Computed values

r2SCAN+rVV10 gives a freestanding (110)-oriented ZrO2 thin film 8 cation layers thick, cut from the ferroelectric orthorhombic Pca2_1 phase (polar axis along [001], (2×1) surface cell, no adsorbates) (remark: not checked against measurements) an ECoN in cation layer 1 from the surface (mean of both sides) of 5.2, an ECoN in cation layer 2 from the surface (mean of both sides) of 6.6, an ECoN in cation layer 3 from the surface (mean of both sides) of 6.8 and an ECoN in cation layer 4 from the surface (mean of both sides) of 6.8.
r2SCAN+rVV10 gives a free-standing (001) film of 6 cation layers cut from monoclinic (P21/c) Hf0.5Zr0.5O2 (Hf and Zr in alternate planes, 1×2 cell, bare) (remark: not checked against measurements) an ECoN in cation layer 1 from the surface (mean of both sides) of 4.9, an ECoN in cation layer 2 from the surface (mean of both sides) of 6.5 and an ECoN in cation layer 3 from the surface (mean of both sides) of 6.7.
r2SCAN+rVV10 gives a free-standing (210) slab of antipolar orthorhombic (Pbca) HfO2 with 12 cation layers (10.0 x 5.2 x 5.0 Å reference cell for hkl, uncovered surfaces) (remark: not checked against measurements) an ECoN in cation layer 1 from the surface (mean of both sides) of 5.3, an ECoN in cation layer 2 from the surface (mean of both sides) of 6.7, an ECoN in cation layer 3 from the surface (mean of both sides) of 6.9, an ECoN in cation layer 4 from the surface (mean of both sides) of 6.9, an ECoN in cation layer 5 from the surface (mean of both sides) of 6.9 and an ECoN in cation layer 6 from the surface (mean of both sides) of 6.9.